a-SiO₂ (4.1 Si-CH₃/nm²), surface C atom (bonded to 3 H, and to C of the adsorbate; 0.1 Å above the adsorbate-free surface's top heavy atom) beside reacted CO2 (turned into C2H3O2 (with CH3 from the slab, on Si)), θ = 0.69 nm⁻² by PBEsol ΔSCF on r2SCAN+rVV10 geometries (remark: its lab check passed, but had no case like this; one small patch, and a learned potential made the glass; other products may be lower) → C 1s XPS binding energy referred to the vacuum level of the surface before adsorption and calibrated to a single measured peak 290.02 eV
clean (0001) surface of ruthenium, C atom (in C14H16Ru; bonded to 2 C and Ru, and to 2 Ru of the surface) of reacted Ru(EtCp)2 (split into C14H16Ru (on Ru) and 2 × H (on Ru)), θ = 0.99 nm⁻² by PBEsol ΔSCF on r2SCAN+rVV10 geometries (remark: its lab check passed, but had no case like this; other products may be lower) → Fermi-referenced C 1s XPS binding energy calibrated to a single measured peak 284.49 eV